Formula; Symmetry; System; Method; Remark; Result; lab value
KNaLiAs; R3m; -; MACE-MPA-0 (machine-learned potential); -; bulk modulus B 15 GPa; -
rhombohedral CdGa₄As₄Se; R3m, No. 160; -; TASK; -; calculated direct gap Eg,dir 1.308 eV; -
cubic HfFeIrGa; F4̄3m, No. 216; -; r2SCAN; -; mean atomic volume 14.5 Å³ per atom; -
trigonal Ga₃N₂As; P3m1, No. 156; +2% biaxial strain in the (10-10) plane, other dimensions held; PBEsol; -; "average DOS within approximately ±0.4 eV of the Fermi level 0.157 states/eV per atom; strain energy 9.428 meV/atom; mean in-plane normal stress in the tension-positive convention 5.064 GPa"; -
tetragonal In₂Ga₂BAs₅; I4̄m2, No. 119; -; WC; -; calculated electronic band gap 0.00 eV; -
Rh2O3(II)-type In₂O₃; -; +3% biaxial strain in the (010) plane; GLLB-SC; -; calculated direct gap Eg,dir 2.500 eV; In2O3 (Ia-3): optical gap 3.75 eV (undoped)
tetragonal RbF₂; I4/mmm, No. 139; +2% uniaxial strain along [100]; AM05; without LO-TO splitting; highest Γ-point phonon frequency 420 1/cm; -
rhombohedral Ti₃TaC₂; R3̄m, No. 166; -; MACE-MPA-0 (machine-learned potential); without LO-TO splitting; highest Γ-point phonon frequency 631 1/cm; -
orthorhombic Ag₂ZnGeS₂Se₂; Fmm2, No. 42; -; PET-OMAD-S (machine-learned potential); -; mean atomic volume 22.5 Å³ per atom; -
cubic MgZr₃P; Pm3̄m, No. 221; -; MACE-MPA-0 (machine-learned potential); without LO-TO splitting; highest Γ-point phonon frequency 465 1/cm; -
hexagonal TiNiCuAl; P6̄m2, No. 187; -; PBEsol; without LO-TO splitting; highest Γ-point phonon frequency 376 1/cm; -
rhombohedral PdAgC₂; R3̄m, No. 166; -; PBEsol; without LO-TO splitting; highest Γ-point phonon frequency 683 1/cm; -
tetragonal Ti₂Ru₃AgAl₂; P4/mmm, No. 123; -; PBEsol; -; "average DOS within approximately ±0.2 eV of the Fermi level 0.258 states/eV per atom; Hill-averaged shear modulus GH 94.81 GPa; E_VRH 243.9 GPa; C11 346.1 GPa; C12 122.7 GPa; C13 132.2 GPa"; -
tetragonal Ga₂AlBSb₄; P4̄2m, No. 111; -; r2SCAN; -; "C33 99.46 GPa; C44 49.48 GPa; Poisson's ratio νH in the Hill approximation 0.234; calculated Vickers hardness (empirical relation) 6.126 GPa; longitudinal sound speed in the polycrystalline material 4.706 km s⁻¹; speed of sound (shear waves, polycrystal) 2.773 km s⁻¹"; -
Zn2Cu3Ge; R-3m; on the lattice of Mg2Cu3Ge; PBEsol; -; calculated electronic band gap 0.00 eV; -
Ba3Hf2PbO9; P-3m1; -; r2SCAN+rVV10; -; formation energy -3.15 eV atom⁻¹; -
ZrAgZn2; Fm-3m; -; rSCAN; -; mean atomic volume 16.6 Å³ per atom; -
Ni2In-type CaH₂; -; started as P63/mmc; TPSS; -; total energy with respect to the Pnma structure 52.08 meV/atom; -
trigonal Rb₂TeO₃; P321, No. 150; -; HSE06; -; calculated electronic band gap 4.78 eV; -
tetragonal ordered Hg₀.₂Zn₀.₈Te; I4̄m2, No. 119; +1.2% shear strain between [100] and [001]; HSE06; -; calculated electronic band gap 1.53 eV; -
monoclinic TeSe₂; C2, No. 5; -0.75% biaxial strain in the (010) plane; PET-OMAD-S+D3(BJ) (machine-learned potential); doubtful: it relaxed to a cell whose proportions differ from the given one's by over 8%; mean atomic volume 24.0 Å³ per atom; -
orthorhombic TiSnO₄; Cmmm, No. 65; -; HSE06; -; calculated direct gap Eg,dir 3.468 eV; -
trigonal ordered Si₀.₅Ge₀.₅; P3̄m1, No. 164; -; HSEsol; -; calculated direct gap Eg,dir 0.733 eV; -
rhombohedral LaIrH₆; R3̄m, No. 166; +1.2% biaxial strain in the (11-20) plane; HISS; -; calculated direct gap Eg,dir 4.632 eV; -
rhombohedral ordered IrBiTe₀.₂₅Se₀.₇₅; R3, No. 146; -; HISS; -; Debye temperature from elastic constants 312.2 K; -
rhombohedral Na₃InI₆; R3̄, No. 148; -; PBEsol; -; bulk modulus B 13 GPa; -
cubic MoNiAl₂; Fm3̄m, No. 225; +3% biaxial strain in the (001) plane, other dimensions held; PBEsol; doubtful; strain energy 25.71 meV/atom; -
rhombohedral ordered Cd₀.₅Zn₀.₅S₀.₆₂₅Se₀.₃₇₅; R3m, No. 160; -; HISS; -; calculated electronic band gap 2.10 eV; -
monoclinic Hf₂TiS₅Se; Cm, No. 8; -; HSE06+D3(BJ); -; "calculated direct gap Eg,dir 1.045 eV; harmonic average of the effective mass of holes over crystal directions 0.499 m0; Hill-averaged shear modulus GH 33.91 GPa; E_VRH 81.85 GPa; Poisson's ratio νH in the Hill approximation 0.207"; -
HfZr2Ti6CN2; Cm; -; HSE06; -; formation energy -0.90 eV atom⁻¹; -
orthorhombic CrIrTe; Cmcm, No. 63; -; r2SCAN+D3(BJ); -; mean atomic volume 19.9 Å³ per atom; -
gahnite (ZnAl₂O₄); -; -3% biaxial strain in the (110) plane, other dimensions held; HSE06; -; calculated direct gap Eg,dir 6.378 eV; -